ωB97M-V/SMD//B3LYP-D4 predicts that the aqueous cleavage of the Si-N bond of Si(NH2)3-N(SiH3)2 (a cluster model of silicon nitride) by HF with H3PO4 (3 further explicit waters, etchant at 1 mol/L, its parts already together, associative path) (remark: this method missed its lab check) has a relative electronic energy of the pre-reactive complex (separated reactants set to zero) of -73.9 kJ mol⁻¹, an electronic energy of TS1 (Si–F bond formation) relative to the isolated reactants of -75.1 kJ mol⁻¹, an Eel(INT1, adduct) − Eel(separated reactants) of -126.5 kJ mol⁻¹, a ΔE_elec of the H-transfer transition state TS2 vs. separated reactants of -124.2 kJ mol⁻¹, an electronic energy of the adduct intermediate IM2 with respect to the separated reactants of -158.5 kJ mol⁻¹ and an electronic energy of the third transition state relative to the separated reactants (Si-O forms and 2 H transfers) of -123.6 kJ/mol.